Simulation summary

We ran r2SCAN+rVV10 on DyTlPo2 (R-3m) and found that its CBM effective mass is 0.51 mₑ. We ran DFT-r2SCAN on Sr₂ScSbO₆ (I4/m, no. 87) and found that its CBM effective mass is 0.62 mₑ.